Computed values

PET-OMat-S (machine-learned potential) run on α-strontium metasilicate, +2.4% strain applied along the [010] axis finished: energy relative to the unstrained cell = 2.066 meV/atom, uniaxial stress, positive in tension = 1.776 GPa
PET-OMat-S+D3(BJ) (machine-learned potential) run on Hg3Zn3S4Se2 (P3m1), +0.75% uniaxial strain along [11-20] finished: energy relative to the unstrained cell = 0.213 meV/atom, uniaxial stress, positive in tension = 0.386 GPa
r2SCAN meta-GGA run on BiNbO₄ (bismuth orthoniobate) (C2/c, #15), +0.75% (010) biaxial strain finished: energy relative to the unstrained cell = 1.166 meV/atom, mean in-plane stress, positive in tension = 2.131 GPa
rigid-ion Morse (force field) run on BaZrO₃ (barium zirconium oxide) (I4/mcm, #140), shear strain of +6.75% between the [110] and [001] directions (remark: doubtful) finished: energy relative to the unstrained cell = 17.53 meV/atom, shear stress = 5.664 GPa
r²SCAN+D3(BJ) run on HfZrSeO5 (Pm), -1.5% uniaxial strain along [010], other dimensions held finished: energy relative to the unstrained cell = 3.283 meV/atom, uniaxial stress, positive in tension = -4.970 GPa
PET-OMAD-S (machine-learned potential) run on orthorhombic inverse perovskite Sr₃SiO, shear strain of +6.75% between the [010] and [001] directions finished: energy relative to the unstrained cell = 12.34 meV/atom, shear stress = 2.331 GPa
PET-OMat-S (machine-learned potential) run on BiLaZn₂O₆ (R3̄, #148), shear strain of +1.8% between the [112̄0] and [11̄00] directions finished: energy relative to the unstrained cell = 0.526 meV/atom, shear stress = 0.806 GPa
r2SCAN meta-GGA run on RbPbCl₃ (rubidium lead trichloride) (R3̄, #148), -0.8% (112̄0) biaxial strain finished: energy relative to the unstrained cell = 0.275 meV/atom, mean in-plane stress, positive in tension = -0.104 GPa
SevenNet-0 (machine-learned potential) run on scheelite-type barium tungsten oxide (I4₁/a, #88), -2% (100) biaxial strain finished: energy relative to the unstrained cell = 2.855 meV/atom, mean in-plane stress, positive in tension = -1.272 GPa
PET-OMat-S (machine-learned potential) run on Mo3Cr2 (P4/mmm), +1.2% uniaxial strain along [001] finished: energy relative to the unstrained cell = 2.166 meV/atom, uniaxial stress, positive in tension = 4.042 GPa
r2SCAN meta-GGA run on alpha-PbO2-type germanium(IV) oxide, -3% (010) biaxial strain, out-of-plane dimension fixed finished: energy relative to the unstrained cell = 35.96 meV/atom, mean in-plane stress, positive in tension = -21.53 GPa
DFT (PBEsol) run on Ga₄B₃As₇ (R3m, #160), +2% (0001) biaxial strain finished: energy relative to the unstrained cell = 8.493 meV/atom, mean in-plane stress, positive in tension = 3.535 GPa
PET-OMAD-S+D3(BJ) (machine-learned potential) run on As₂Se₃ (diarsenic triselenide) (C2/m, #12), uniaxial strain ∥ [010]: +2%, transverse dimensions constant finished: energy relative to the unstrained cell = 2.541 meV/atom, uniaxial stress, positive in tension = 1.896 GPa
r²SCAN+D3(BJ) run on C₁₂H₁₆Cl₂AuN₄O₂ (P1̄, #2), +1.6% (001) biaxial strain, out-of-plane dimension fixed finished: energy relative to the unstrained cell = 0.426 meV/atom, mean in-plane stress, positive in tension = 0.386 GPa
r²SCAN+D3(BJ) run on In₂B₃N₄As (Imm2, #44), +3% (001) biaxial strain finished: energy relative to the unstrained cell = 20.39 meV/atom, mean in-plane stress, positive in tension = 9.436 GPa
rigid-ion Morse (force field) run on LiNbO3-type zinc tin trioxide, +1.2% strain applied along the [11̄00] axis finished: energy relative to the unstrained cell = 1.205 meV/atom, uniaxial stress, positive in tension = 2.941 GPa